DFT-r2SCAN predicts that Nb4TiCN4 (space group #160) (at 7.5 GPa) has a ΔV/V of -2.297 %.

DFT-PBEsol predicts that Ti3Co3GeSi2 (space group P-62m) (at 3 GPa) has a ΔV/V of -1.474 %.

rev-vdW-DF2 gives Si7C6Ge (space group R3m) (at 4 GPa) a ΔV/V of -2.774 %.

DFT-r2SCAN predicts that Ta2NbCo9 (space group P-3m1) (at 10 GPa) has a ΔV/V of -3.439 %.

r2SCAN+D3(BJ) predicts that BiSbTe3 (space group #156) (at 0.5 GPa) has a ΔV/V of -1.607 %.

DFT-PBE predicts that Ba2TiPbO6 (space group #123) (at 7.5 GPa) has a ΔV/V of -5.147 %.

DFT-PBE gives SrMnSi2 (space group #139) (at 4 GPa) a ΔV/V of -5.990 %.

DFT-PBEsol gives LaNbSe4 (space group #115) (at 1.5 GPa) a ΔV/V of -1.947 %.

DFT-PBEsol predicts that La2RuAlO6 (space group #123) (at 1.5 GPa) has a ΔV/V of -0.698 %.

DFT-PBE predicts that SrCeCuO4 (space group I4mm) (at 5 GPa) has a ΔV/V of -3.918 %.

PBE+D3(BJ) gives ReSSe (space group #186) (at 1 GPa) a ΔV/V of -1.751 %.

PBE+D3(BJ) gives Sb2STe2 (space group #160) (at 6 GPa) a ΔV/V of -9.598 %.

DFT-PBEsol predicts that NbWO5 (space group I4mm) (at 1.5 GPa) has a ΔV/V of -1.068 %.

r2SCAN+D3(BJ) predicts that ordered AlTe0.25Se0.25S0.5 (space group #156) (at 6 GPa) has a ΔV/V of -12.07 %.

DFT-PBEsol predicts that TaNbSi2 (space group R-3m) (at 5 GPa) has a ΔV/V of -2.806 %.

DFT-r2SCAN predicts that ordered AlP0.5Sb0.5 (space group #160) (at 2 GPa) has a ΔV/V of -2.729 %.